crystal	functional	remark	result
Al3Mo on top of amorphous Al2O3	r²SCAN with HSE06 band edges	a learned potential made the glass; doubtful	p-type Schottky barrier height 4.431 eV
NbOs on top of amorphous SiO2	r²SCAN with HSE06 band edges	a learned potential made the glass; doubtful	p-type Schottky barrier height 5.465 eV
crystalline AlHf on top of amorphous Al2O3	r²SCAN with HSE06 band edges	a learned potential made the glass; doubtful	p-type Schottky barrier height 4.858 eV
crystalline Hf3ZrN4 on top of amorphous HfSiO4, with 2 O/nm² at the interface	r²SCAN with HSE06 band edges	a learned potential made the glass; doubtful	p-type Schottky barrier height 4.658 eV
crystalline ZrAlN2 on top of amorphous ZrO2, with 7 O/nm² at the interface	r²SCAN with HSE06 band edges	a learned potential made the glass; doubtful	p-type Schottky barrier height 2.543 eV
Cr3Mg on top of amorphous HfO2	r²SCAN with HSE06 band edges	a learned potential made the glass; doubtful	p-type Schottky barrier height 4.602 eV
Zn3Al on amorphous ZrO2	r²SCAN with HSE06 band edges	a learned potential made the glass; doubtful	p-type Schottky barrier height 4.174 eV
GaN with an amorphous Hf0.5Mg0.5O1.29N0.14 overlayer	r²SCAN with hybrid band edges	a learned potential made the glass	VBO (barrier for holes from the semiconductor into the insulator) 0.647 eV
4H-SiC with an amorphous Si0.9Sc0.1O1.95 overlayer	r²SCAN with hybrid band edges	a learned potential made the glass	VBO (barrier for holes from the semiconductor into the insulator) 3.017 eV
crystalline MoPt on amorphous Al2O3 with 7 O/nm² between them	r²SCAN with HSE06 band edges	a learned potential made the glass; doubtful	p-type Schottky barrier height 2.657 eV
largely disordered AlZr on top of amorphous HfO2, with 7 O/nm² at the interface	r²SCAN with HSE06 band edges	a learned potential made the glass; doubtful	p-type Schottky barrier height 4.485 eV
4H-SiC with an amorphous Al0.8Sm0.2O1.5 overlayer	r²SCAN with hybrid band edges	a learned potential made the glass; 4f levels left out	VBO (barrier for holes from the semiconductor into the insulator) 2.873 eV
BeTa on amorphous HfO2	r²SCAN with HSE06 band edges	a learned potential made the glass; doubtful	p-type Schottky barrier height 4.187 eV
largely disordered NiSc on top of amorphous ZrO2	r²SCAN with HSE06 band edges	a learned potential made the glass; doubtful	p-type Schottky barrier height 4.231 eV
largely disordered Al3Zn on amorphous ZrO2 with 7 O/nm² between them	r²SCAN with HSE06 band edges	a learned potential made the glass; doubtful	p-type Schottky barrier height 4.353 eV
crystalline MoAlC2 on amorphous Al2O3 with 7 O/nm² between them	r²SCAN with HSE06 band edges	a learned potential made the glass; doubtful	p-type Schottky barrier height 3.489 eV
amorphous Hf0.7Y0.3O1.35N0.34 on GaN	r²SCAN with hybrid band edges	a learned potential made the glass	VBO (barrier for holes from the semiconductor into the insulator) 0.339 eV
largely disordered CuZr on top of amorphous ZrO2, with 4.5 O/nm² at the interface	r²SCAN with HSE06 band edges	a learned potential made the glass; doubtful	p-type Schottky barrier height 4.28 eV
largely disordered CdTa on top of amorphous ZrO2, with 7 O/nm² at the interface	r²SCAN with HSE06 band edges	a learned potential made the glass; doubtful	p-type Schottky barrier height 3.846 eV
4H-SiC with an amorphous B0.7Si0.3O1.65 overlayer	r²SCAN with hybrid band edges	a learned potential made the glass	VBO (barrier for holes from the semiconductor into the insulator) 3.426 eV
crystalline RhRu on top of amorphous Al2O3, with 4.5 O/nm² at the interface	r²SCAN with HSE06 band edges	a learned potential made the glass; doubtful	p-type Schottky barrier height 2.907 eV
crystalline Ta3HfN4 on top of amorphous ZrO2, with 2 O/nm² at the interface	r²SCAN with HSE06 band edges	a learned potential made the glass; doubtful	p-type Schottky barrier height 3.264 eV
BeMo on top of amorphous ZrO2	r²SCAN with HSE06 band edges	a learned potential made the glass; doubtful	p-type Schottky barrier height 4.02 eV
GaN with an amorphous La0.6Mg0.4O1.3 overlayer	r²SCAN with hybrid band edges	a learned potential made the glass	VBO (barrier for holes from the semiconductor into the insulator) 0.643 eV
4H-SiC with an amorphous Ga2Zn2O5 overlayer	r²SCAN with hybrid band edges	a learned potential made the glass	VBO (barrier for holes from the semiconductor into the insulator) 1.849 eV
Be3Zr on amorphous ZrO2	r²SCAN with HSE06 band edges	a learned potential made the glass; doubtful	p-type Schottky barrier height 4.182 eV
FeTi on top of amorphous Al2O3	r²SCAN with HSE06 band edges	a learned potential made the glass; doubtful	p-type Schottky barrier height 4.829 eV
Ir3V on top of amorphous HfO2	r²SCAN with HSE06 band edges	a learned potential made the glass; doubtful	p-type Schottky barrier height 3.259 eV
crystalline TcW on top of amorphous HfSiO4, with 4.5 O/nm² at the interface	r²SCAN with HSE06 band edges	a learned potential made the glass; doubtful	p-type Schottky barrier height 3.965 eV
crystalline W3MoC4 on top of amorphous HfO2, with 2 O/nm² at the interface	r²SCAN with HSE06 band edges	a learned potential made the glass; doubtful	p-type Schottky barrier height 3.403 eV
Fm-3m HoTe(100) on R-3m Ge4As2Te7(0001)	r²SCAN+rVV10 with HSE06 band edges	this method failed a lab check: a barrier's change between two metals on one substrate; 4f levels left out	p-type Schottky barrier height 0.31 eV
largely disordered LaW on top of amorphous Al2O3, with 7 O/nm² at the interface	r²SCAN with HSE06 band edges	a learned potential made the glass; doubtful	p-type Schottky barrier height 5.334 eV